DFT results

RuTi in Pm-3m, dissolved Sc, rich limits set by the pure elements or spontaneous vacancies, ignoring other compounds by DFT-r2SCAN (remark: this method missed its lab check; this route is in doubt) → Q (V_Ti mechanism, equilibrium, Ru-rich, from the most stable site) 4.81 eV, equilibrium activation energy for diffusion by the Ti vacancy mechanism, relative to its most stable site (Ti-rich limit) 6.51 eV
TiSi2 in Cmcm, Pt impurity, element-rich limits at μi = μi(pure element) or where a vacancy formation energy reaches zero, other compounds neglected by RPBE on r2SCAN geometries (remark: the same calculation in r2SCAN missed its lab check) → equilibrium activation energy for diffusion by the Ti vacancy mechanism, relative to its most stable site (Ti-rich limit) 9.69 eV, Q (V_Si mechanism, equilibrium, Ti-rich, from the most stable site) 1.46 eV, Q (V_Ti mechanism, equilibrium, Si-rich, from the most stable site) 6.24 eV, equilibrium activation energy for diffusion by the Si vacancy mechanism, relative to its most stable site (Si-rich limit) 2.15 eV
TiB2 in P6/mmm, Pt impurity, element-rich limits at μi = μi(pure element) or where a vacancy formation energy reaches zero, other compounds neglected by DFT-r2SCAN (remark: this method missed its lab check; may not be converged with the cell's size; this route is in doubt) → equilibrium activation energy for diffusion by the Ti vacancy mechanism, relative to its most stable site (Ti-rich limit) 12.09 eV, Q (V_Ti mechanism, equilibrium, B-rich, from the most stable site) 6.41 eV
Ti5Si3 in P63/mcm, Cd impurity, element-rich limits at μi = μi(pure element) or where a vacancy formation energy reaches zero, other compounds neglected by optB86b-vdW on r2SCAN geometries (remark: the same calculation in r2SCAN missed its lab check; this route is in doubt) → equilibrium activation energy for diffusion by the Ti vacancy mechanism, relative to its most stable site (Ti-rich limit) 6.28 eV, Q (V_Ti mechanism, equilibrium, Si-rich, from the most stable site) 4.01 eV
Ti2N in P42/mnm, Ca impurity, element-rich limits at μi = μi(pure element) or where a vacancy formation energy reaches zero, other compounds neglected by DFT-r2SCAN (remark: this method missed its lab check) → equilibrium activation energy for diffusion by the Ti vacancy mechanism, relative to its most stable site (Ti-rich limit) 5.94 eV, Q (V_Ti mechanism, equilibrium, N-rich, from the most stable site) 3.73 eV